Calculated properties

MgInAsTe (space group Pmn21) by r2SCAN+rVV10 → formation energy per atom -0.65 eV/atom
ScSbS3 (space group R-3) by r2SCAN+rVV10 → formation energy per atom -1.18 eV/atom